- Ag6ZnSn (space group Pmm2), neutral Sn vacancy, 32-atom cell, from the pure elements: PET-MAD-S 1.6 (machine-learned potential) formation energy 0.99 eV